Task: estimate the BEEF-vdW result for Ga₄Cu₂Au₃Ag (space group Amm2) (remark: doubtful: it includes the strain energy of another functional's geometry).
Answer: energy of mixing from Ag2CuGa2 and Au2CuGa2 in the I4mm structure -4.403 meV/atom